First-principles data

monoclinic TiCuAu8 in C2/m, No. 12 by SG4 (remark: doubtful: it includes the strain energy of another functional's geometry) -> excess enthalpy over a mechanical mixture of C2/m TiAu9 and C2/m TiCu9 -26.40 meV per atom